Simulation summary

RPBE run on hexagonal WC in P-6m2, at 7.5 GPa finished: ρ0λ along c = 29.30 10⁻¹⁶ Ω m²